PBEsol + transition-state theory with r²SCAN vibrations predicts that the point defect V_Si in RhSi (P2_13) (remark: the same calculation in r2SCAN missed its lab check on diffusion in compounds) has a log10 of the defect's own diffusion coefficient in cm²/s at 300 °C of -9.0.
r²SCAN + transition-state theory with r²SCAN vibrations predicts that the Al adatom on Al-terminated D023 Al3Zr(110) (bulk-truncated surface, most stable termination) (remark: this method missed its lab check on pure metals' adatoms; uses lower magnetic states in which it wasn't relaxed) has a log10 of the defect's own diffusion coefficient in cm²/s at 300 °C (along [-110]) of -8.6, a log10 of the surface mass-transport diffusivity δD in cm³/s at 100 °C (along [-110], stoichiometric crystal) of -24.3, a log10 of the surface mass-transport diffusivity δD in cm³/s at 300 °C (along [-110], stoichiometric crystal) of -18.8 and a log10 of the surface mass-transport diffusivity δD in cm³/s at 400 °C (along [-110], stoichiometric crystal) of -17.3.
PBEsol + transition-state theory with r²SCAN vibrations predicts that Zr on Si's site paired with one Si vacancy in ZrSi (Cmcm) (remark: the same calculation in r2SCAN missed its lab check on diffusion in compounds) has a log10 of the defect's own diffusion coefficient in cm²/s at 300 °C (along c) of -23.5.
RPBE + transition-state theory with r²SCAN vibrations predicts that Al vacancy in Al3Nb (I4/mmm) (D022 structure) (remark: the same calculation in r2SCAN missed its lab check on diffusion in compounds) has a log10 of the defect's own diffusion coefficient in cm²/s at 300 °C (in the basal plane) of -9.4.